Formula & Space group & Case & Method & Remark & Arrhenius activation energy of the c-axis mass-transport diffusion coefficient of Ir (not the tracer coefficient) at 300 °C [eV] & log₁₀ of the c-axis Ir diffusivity for net mass transport (not the tracer diffusivity) in cm²/s at 100 °C & log₁₀ of the c-axis Ir diffusivity for net mass transport (not the tracer diffusivity) in cm²/s at 300 °C & log₁₀ of the c-axis Ir diffusivity for net mass transport (not the tracer diffusivity) in cm²/s at 400 °C \\
\hline
IrSi & Pnma & stoichiometric crystal & RPBE + transition-state theory with r2SCAN vibrations & the same calculation in r2SCAN missed its lab check on diffusion in compounds; the perfect crystal would probably distort at 0 K; a lower path may exist; the crystal distorts easily, so it may depend on the cell; may not be converged with the cell's size & 3.79 & -53.8 & -35.9 & -30.9 \\